First-principles data

Formula; Case; Functional; Remark; Minimum Hf(molecule)–H(inhibitor) distance [angstrom]; Height of the precursor Hf atom above the topmost heavy atom of the undisturbed layer [angstrom]; net Bader charge on the adsorbed molecule [e]
bare Ru(0001); "HfCl4 adsorbed on a full inhibitor layer of (dimethylamino)trimethylsilane (bound by SiMe3(NMe2) → SiC5H14N* + ½ H2; 1.9 per nm²), 1.57 nm² cell"; r2SCAN+rVV10; it binds more strongly between the inhibitors; 3.05; 2.2; -0.01